Calculated properties

compound, case, method, "distance from the Pt atom to its nearest neighbour, O (charge -2) [Å]", displacement of the Pt atom from the lattice site (charge -2) [Å], "distance from the Pt atom to its nearest neighbour, O (charge -3) [Å]", displacement of the Pt atom from the lattice site (charge -3) [Å]
alpha-quartz germanium dioxide, substitutional Pt impurity at the Ge site, r²SCAN, 2.00, 0.34, 1.99, 0.74